Calculated properties

* Ge dangling bond (backed by three Si) with added OH near the interface of SiO2 on relaxed Si0.75Ge0.25(001), 0.6 Å into the Si0.75Ge0.25 from interface 2: TASK (remark: one site in one model; shallow levels aren't counted; a lower structure may be missing) charge state stable throughout the band gap of Si0.75Ge0.25 0.00 e